Calculated properties

α-cristobalite SiO2(101) with 4.9 single silanols per nm², reaction O-H* + Fe(acac)3 → O-Fe(acac)2* + Hacac (first ligand exchange), 1.63 nm² cell
functional: HSE06-D3(BJ)//r2SCAN+rVV10
remark: not checked against measurements
adsorption energy before reaction, E(adsorbed) − E(separated): -1.39 eV
reaction energy from separated reactants to separated products: -0.77 eV
reaction energy for the lowest-energy site found, between separated reactants and separated products: -0.97 eV
energy change from separated reactants to products still adsorbed on the surface: -1.37 eV
energy required to desorb the gaseous product: 0.60 eV